Simulation summary

Cs3RbHg2Sn2 (Pm, monoclinic) was studied in DFT-r2SCAN, where its formation enthalpy equals -0.3 eV/atom. Within r2SCAN+rVV10, RaAsH (R3m) is found to have a formation enthalpy of -0.8 eV/atom. CsRbSnF4 (I4mm, tetragonal) was studied in r2SCAN+rVV10, where its formation enthalpy equals -2.7 eV/atom. Zr6Ge2Si (P-62m) was studied in DFT-r2SCAN, where its formation enthalpy equals -0.8 eV/atom. Within r2SCAN+U, CoAs2O6 (P-31m, trigonal) is found to have a formation enthalpy of -1.4 eV/atom. LaCoRhSn2 (P4/nmm, tetragonal) was studied in DFT-r2SCAN, where its formation enthalpy equals -0.6 eV/atom. Within DFT-r2SCAN, BaZnPuO5 (C2/c, monoclinic) is found to have a formation enthalpy of -2.6 eV/atom. Cs2CePd3S6 (Fmmm, orthorhombic) was studied in r2SCAN+rVV10, where its formation enthalpy equals -1.2 eV/atom. Within DFT-r2SCAN, Y2O2(SO4) (I-42m) is found to have a formation enthalpy of -2.9 eV/atom. Within r2SCAN+rVV10, K2Po5 (C2/m) is found to have a formation enthalpy of -0.5 eV/atom. Within DFT-r2SCAN, Ca6PdIn5 (Immm, orthorhombic) is found to have a formation enthalpy of -0.6 eV/atom. BiPdSnO6 (P-31c, trigonal) was studied in DFT-r2SCAN, where its formation enthalpy equals -1.1 eV/atom. Within DFT-r2SCAN, Ca3AgZn2 (P4/mmm) is found to have a formation enthalpy of -0.2 eV/atom. ZrMn2Ga5 (I4/mmm) was studied in DFT-r2SCAN, where its formation enthalpy equals -0.4 eV/atom. Within DFT-r2SCAN, Ti2WRu (P4/mmm) is found to have a formation enthalpy of -0.4 eV/atom. MgSiTeO6 (P-31c) was studied in DFT-r2SCAN, where its formation enthalpy equals -2.1 eV/atom. Within DFT-r2SCAN, ZrCrAs (P-62m) is found to have a formation enthalpy of -0.7 eV/atom. HfZrCSb (P63mc) was studied in DFT-r2SCAN, where its formation enthalpy equals -0.9 eV/atom. Within DFT-r2SCAN, La3RuAg2 (P2/m, monoclinic) is found to have a formation enthalpy of -0.3 eV/atom. Within r2SCAN+U, ZnCoMnF6 (P-31c, trigonal) is found to have a formation enthalpy of -2.6 eV/atom. Within DFT-r2SCAN, YCuPb (P63mc, hexagonal) is found to have a formation enthalpy of -0.5 eV/atom. Cu2Au5Zn (I4/mmm) was studied in DFT-r2SCAN, where its formation enthalpy equals -0.1 eV/atom. CaZn9In2 (R-3m) was studied in DFT-r2SCAN, where its formation enthalpy equals -0.1 eV/atom. K4Mn3SnCl12 (Im-3m, cubic) was studied in r2SCAN+U+rVV10, where its formation enthalpy equals -1.8 eV/atom.